First-principles data

r2SCAN gives Hf in P6_3/mmc, No. 194 a clamped-ion bulk modulus under uniform strain of 114 GPa.